First-principles data

[r²SCAN+rVV10] F-terminated wurtzite ZnO(10-10) with 11.9 F/nm², top Zn atom (originally bonded to 4 F and 1 O) carrying 2 Br (the surface has 2 F fewer), 1.34 nm² cell (remark: a state may be metastable; the surface is metastable, as it has a lower form): Bader charge of the Zn atom = 1.24 e, total Bader charge of the ligands = -0.98 e, outward displacement of the Zn atom = 0.09 Å, length of the Zn atom's shortest bond to the surface = 1.99 Å, number of the Zn atom's remaining bonds to the surface = 3
[r2SCAN] V_O defect in amorphous In-Ga-Zn oxide, In/Ga/Zn = 4/1/1, 174-atom sample no. 3 (remark: a learned potential made the glass; not checked against measurements; the RPA puts such levels lower in energy; the neutral vacancy may ionise in a larger cell): transition level below conduction band (+2/0, between each charge's most stable site) = -0.50 eV
[r²SCAN+rVV10] bare W(110), reaction WCl5 → WCl4* + Cl* at a full inhibitor layer of acetylacetone (enol) (bound by Hacac → C5H7O2* + ½ H2; 2.7 per nm²), less one molecule per cell,, 1.48 nm² cell: reacting W-Cl distance at the transition state (shorter of two) = 2.53 Å, reacting W-Cl distance at the transition state (longer of two) = 2.93 Å, reacting W-W distance at the transition state = 2.70 Å
[r²SCAN+rVV10//PBE0-D3(BJ)] gas-phase reaction CH2CHI → C2H2 + HI (remark: the same calculation in ωB97M-V missed its lab check on main-group barriers): activation enthalpy at 298 K (one step) = 236.2 kJ/mol
[r²SCAN ΔSCF on r²SCAN+rVV10 geometries] bare RuAl(110), Ru atom (bonded to 7 C, and to 2 Al of the surface) of intact adsorbed tricarbonyl(1,3-cyclohexadiene)ruthenium, coverage 1.00 per nm² (remark: its lab check passed, but had no case like this; its calibration, in a metal, may not carry over; less sure for a transition metal in a compound): core-level Ru 3d5/2 binding energy (from the Fermi level, calibrated to one measured line) = 280.28 eV
[optB88-vdW//r²SCAN+rVV10] OH/4H-SiC(0001) (one OH on every first-layer Si), reaction OH* + aniline → NHPh* + H2O, 0.98 nm² cell (remark: r2SCAN+rVV10 missed its lab check on barriers; a higher saddle may lie on the way; an unconfirmed saddle; on the hexagonally stacked one of this polytype's two terraces): activation barrier (from the adsorbed state) = 3.37 eV, transition-state energy (relative to the separated reactants) = 2.63 eV
[transition-state theory on optB88-vdW//r²SCAN+rVV10] amorphous Al2O3 with 7.2 OH per nm², reaction WF6 → WF5* + F* at a full inhibitor layer of bis(dimethylamino)dimethylsilane (bound by SiMe2(NMe2)2 + H* → SiC4H12N* + C2H7N; 1.8 per nm²), 1.11 nm² cell, gas at 10 Pa (remark: not checked against measurements; a product has no bond to the surface, and might desorb; a surface atom is drawn up, over an unknown barrier; from a constrained structure, not a true saddle; one patch of a glass that a learned potential made; other bonds change too; the slab has a lower form; the top may be a constrained point on the way into the layer; with estimated vibrations): log10 of the net rate per site in s⁻¹, ignoring competing reactions (250 °C) = 0.9, log10 of the net rate per site in s⁻¹, ignoring competing reactions (400 °C) = 0.7, log10 of the net rate per site in s⁻¹, ignoring competing reactions (550 °C) = -0.1
[transition-state theory with Eckart tunneling on CCSD(T)//ωB97X-D3(BJ)] the gas-phase oxidative addition IrCl3 + H2 → IrH2Cl3 (remark: the same calculation in ωB97M-V missed its lab check on rates; a lower saddle may exist; needs a change of spin, so may be far slower; overstated, as the saddle lies below the reactants; may be far slower at low pressure; strong spin-orbit coupling is left out; its basis overbinds saddles with such heavy atoms, so the barrier is probably too low): log10 of the rate constant in cm³ molecule⁻¹ s⁻¹ (100 °C, triplet path, high-pressure limit) = -10.0, log10 of the rate constant in cm³ molecule⁻¹ s⁻¹ (200 °C, triplet path, high-pressure limit) = -10.3, log10 of the rate constant in cm³ molecule⁻¹ s⁻¹ (300 °C, triplet path, high-pressure limit) = -10.4, log10 of the rate constant in cm³ molecule⁻¹ s⁻¹ (400 °C, triplet path, high-pressure limit) = -10.5
[r²SCAN+rVV10//rev-vdW-DF2] HCHO_ads → HCO_ads + H_ads on aluminum-terminated Al3Ti(110) (remark: not checked against measurements): reaction energy (each species adsorbed separately) = 0.45 eV
[ωB97M-V//PBE0-D3(BJ)] the gas-phase reaction CH3NHCH2CH2N(CH3)CH3 → CH3N(CH3)CH2CH2NCH2 + H2 (remark: this method missed its lab check on main-group barriers): activation enthalpy at 298 K (one step) = 292.0 kJ/mol
[optB88-vdW//rev-vdW-DF2] reaction Ti(N(CH3)2)2(NH)Cl* → Ti(N(CH3)2)2(HCl)N* on N/Ti-terminated TiN(100) (remark: this method puts whole depositions too far uphill): reaction energy (each species adsorbed separately) = 5.12 eV
[r²SCAN+rVV10//rev-vdW-DF2] Hf(HCl)(NH)Cl2 on the Hf/N-terminated (100) surface of HfN (remark: the same calculation in rev-vdW-DF2 missed its lab check): formation energy (against Hf(s), HCl(g), NH3(g) and H2(g)) = -6.97 eV
[r2SCAN] Al (No. 225), in tension along [111], other stresses relaxed: transverse strain (perpendicular to the load and to [1-10], at 1% tensile strain) = -0.3 %, transverse strain (perpendicular to the load and to [1-10], at 2.5% tensile strain) = -0.6 %, transverse strain (perpendicular to the load and to [1-10], at 5% tensile strain) = -1.2 %, transverse strain (perpendicular to the load and to [1-10], at 7.5% tensile strain) = -1.6 %, transverse strain (perpendicular to the load and to [1-10], at 10% tensile strain) = -2.0 %, transverse strain (perpendicular to the load and to [1-10], at 12.5% tensile strain) = -2.3 %
[ωB97M-V/SMD//B3LYP-D4 with 12 explicit outer waters] the aqueous half-reaction [MoOF2(OH)(H2O)2] + e⁻ ⇌ [MoF2(OH)3(H2O)]⁻ (remark: the method's mean absolute error on like measurements is 0.19 V): standard reduction potential vs SHE = -0.45 V
[r²SCAN+rVV10] OH/H2O-terminated GaN(0001) (3:1, one ligand on every top Ga) after HF adsorption at 5.7 nm⁻², 1.05 nm² cell (remark: a rebuilt layer, which a real surface needn't reach; the polar slab has an unscreened field; the starting surface has a lower form): mean Bader charge before the modification (lifted surface O bonded to 1 H of the added atoms) = -1.26 e, mean Bader charge after the modification (lifted surface O bonded to 1 H of the added atoms) = -1.24 e
[r²SCAN ΔSCF on r²SCAN+rVV10 geometries] β-Si3N4(0001) with 6.0 NH2 and 6.0 NH per nm², Cl atom (bonded to Ta; accepting an H bond from N; one of 4 alike) of intact adsorbed TaCl5, coverage 0.67 per nm² (remark: not checked against measurements; a bond of the surface opens): core-level Cl 2p3/2 binding-energy shift (relative to Cl bonded to Ta in gaseous TaCl5, 2.27 Å from its heavy neighbour) = -4.24 eV, initial-state part of the Cl 2p3/2 shift (relative to Cl bonded to Ta in gaseous TaCl5, 2.27 Å from its heavy neighbour) = -3.22 eV, final-state (screening) part of the Cl 2p3/2 shift (relative to Cl bonded to Ta in gaseous TaCl5, 2.27 Å from its heavy neighbour) = -1.02 eV
[PBE0-D3(BJ)//ωB97X-D3(BJ)] electron-impact dissociative attachment of ReOCl3 gas forming ReCl3 and O⁻ (remark: not checked against measurements): thermochemical threshold energy at 0 K = 4.80 eV
[RPBE//rev-vdW-DF2] CH3C(CH2)(CH3)N(a) → CH3C(CH2)CH3(a) + N(a) on the Si-terminated (112) face of the tetragonal polymorph of WSi2 (remark: not checked against measurements): reaction energy (each species adsorbed separately) = -0.02 eV
[r2SCAN] amorphous 5:1:3 indium-gallium-zinc oxide, In atom (bonded to 5 O; 3.98 Å from the defect) at interstitial H (charge +1; as a hydroxyl; nearest metals Zn at 2.4 Å, In at 2.7 Å, Ga at 2.8 Å, In at 2.8 Å and Zn at 3.0 Å) (remark: not checked against measurements; a learned potential made the glass; without the cell's charged background, about 0.2 eV higher per unit of positive charge; with the core hole its sign may differ): initial-state In 1s binding-energy shift (relative to its element's mean in the defect-free film) = 0.86 eV, initial-state In 1s binding-energy shift (relative to the same atom without the defect) = -0.08 eV
[rev-vdW-DF2] unmodified HfO2(001) in the monoclinic phase, ordered monolayer of the alcohol C4H10O (R-OH → RO* + H*, R = butyl, H* on a surface anion), 2.53 molecules per nm², 2 per cell (remark: this kind of calculation missed its lab check): monolayer thickness (from the uncoated surface's top atom to the molecules', not counting H) = 4.1 Å
[r²SCAN ΔSCF on r²SCAN+rVV10 geometries] AlN(10-10), with one NH2 on each top Al and one H on each top N, Al atom (in C4H10Al; bonded to 2 C, and to 2 N of the surface) of the adsorbed product of the step N-H* + AlEt3 → N-AlEt2* + C2H6, coverage 1.08 per nm² (remark: its lab check passed, but had no case like this; its calibration, in a metal, may not carry over; the product may have lower forms): core-level Al 2p3/2 binding energy (from the vacuum level of the adsorbate-free surface, calibrated to one measured line) = 77.08 eV
[r²SCAN on PBEsol geometries] VAl3 (No. 139), randomly placed V vacancies, D022 structure, 6.2 per 100 lattice sites, or 25% of the V sites: density of states at the Fermi level = 0.30 states/(eV atom)
[optB88-vdW//r²SCAN+rVV10] methylated amorphous SiO2 with 2.8 × 10¹⁴ Si-CH3/cm² and 1.4 × 10¹⁴ OH/cm² (SiOCH model), reaction O-H* + Ru(EtCp)2 → O-Ru(EtCp)* + EtCpH (Ru(EtCp)2 = bis(ethylcyclopentadienyl)ruthenium) at a full inhibitor layer of (tert-butyl)(dimethylamino)dimethylsilane (bound by SiMe2(tBu)(NMe2) + H* → SiC6H15* + C2H7N; 0.7 per nm²), 1.45 nm² cell (remark: not checked against measurements; one patch of a glass that a learned potential made; the slab may have a lower form): transition-state energy (relative to the separated reactants) = 1.35 eV, activation barrier (from the adsorbed state) = 2.44 eV, shift of the transition-state energy by the inhibitor (inhibited less uninhibited surface, each at its best site) = 0.54 eV, reaction energy (from the separated reactants to the adsorbed products) = 0.54 eV, reaction energy (from the separated reactants to the separated products) = 2.09 eV
[ωB97M-V/SMD//B3LYP-D4] HF-promoted Si–N hydrolysis of the silicon nitride model cluster Si(NH2)2F-NHSiH3 in water, 3 further explicit waters, etchant at 1 mol/L, an alternative to the lowest path found, associative path (remark: this method missed its lab check; ωB97M-V's Si-N barriers are far below those from measured etch rates): Gibbs energy barrier at 25 °C (largest rise from the reactants or any minimum reached first) = 32.2 kJ/mol
[scalar-relativistic r²SCAN] an isolated pair of neutral Hg and Pb atoms, lowest electronic state found, relative to the separate atoms (remark: not checked against measurements): interaction energy (0.45 Å apart) = 8450.4 eV, interaction energy (0.5 Å apart) = 5909.6 eV, interaction energy (0.6 Å apart) = 3148.4 eV, interaction energy (0.7 Å apart) = 1802.0 eV, interaction energy (0.8 Å apart) = 1071.0 eV, interaction energy (0.9 Å apart) = 658.3 eV
[RPBE//rev-vdW-DF2] the reaction CH2N* → CH2* + N* on Si-terminated IrSi(011) (axes b < a < c) (remark: not checked against measurements): reaction energy (each species adsorbed separately) = 1.09 eV
[LAK on r²SCAN geometries] amorphous indium-gallium oxide (1:1 In:Ga), In atom (bonded to 4 O and 1 H; to 5 O without the defect; 1.92 Å from the defect) at interstitial H (charge -1; as H on metal; nearest metals Ga at 1.5 Å, In at 1.9 Å, In at 3.1 Å, Ga at 3.2 Å and Ga at 3.2 Å) (remark: such values missed their lab check, which had only other elements; a learned potential made the glass; usually not the lowest form at this charge): quadrupole coupling C_Q of ¹¹⁵In = -200 MHz
[harmonic transition-state theory on rev-vdW-DF2] decomposition step of surface-bound cyclic C(CH3)CH2CH2CH2CH to cyclic C(CH3)CH2CH2CHCH plus adsorbed H on Al/Sc-terminated Al3Sc(111) (remark: this method missed its lab check on barriers): log10 of the forward rate constant in s⁻¹ (200 °C) = 6.7, log10 of the forward rate constant in s⁻¹ (300 °C) = 7.6, log10 of the forward rate constant in s⁻¹ (400 °C) = 8.2, log10 of the backward rate constant in s⁻¹ (300 °C, per site at unit coverages) = 6.1, log10 of the reaction probability per collision from the gas (300 °C) = -3.7
[a mean-field microkinetic model on optB88-vdW//rev-vdW-DF2 (worse than guessing on published processes)] Ru deposition on an Ru(0001) substrate by thermal ALD with sequential exposures to RuO4 and then H2, doses: 10 Pa for 2 s then 100 Pa for 10 s, with 5 s purges (remark: this model missed its lab check; no growth of Ru, with solid RuO2 favoured; that may be false, as this functional puts deposition too far uphill): net Ru growth per cycle (100 °C) = 0.042 atoms/nm²
[r²SCAN+rVV10] Si(001) 2×1 surface without co-adsorbates, reaction GeH2* → GeH* + H* (decomposition of an adsorbed fragment; the group's H moves to a surface Si atom that is bonded to its site) bridging neighbouring atoms of two dimers in one row (Si and Si), 2.36 nm² cell (remark: a state with two lone dangling bonds may have a lower, spin-polarized form): length of the new H-Si bond in the product = 1.49 Å
[r²SCAN on r²SCAN+rVV10 geometries] amorphous Nb2O5, one H2 molecule (remark: not checked against measurements; a learned potential made the glass): solution energy at the lowest site (from the free gas, negative if bound, median over 5 cells) = -0.05 eV
[rev-vdW-DF2] Sb_Zr in ZrSi2(021) (Si-terminated, site depth 1.1 Å), axes c < a < b, Sb relaxes off the site: height of Sb above the clean surface's top atoms = 0.90 Å, displacement of Sb from the lattice site = 1.99 Å, distance from Sb to the nearest Si = 2.70 Å, Bader charge of Sb = 0.11 e, largest displacement of a host atom = 0.50 Å